DFT results

At the DFT (PBEsol) level, silver subfluoride (Ag2F) (space group P-3m1) (+2% uniaxial strain along [1-100], other dimensions held) shows a resistivity at 300 K of 16 μΩ cm. Experiment gives unstrained Ag2F (P-3m1) a resistivity of 90.9 μΩ cm (in the basal plane, 295 K, conductivity, along metallic layers).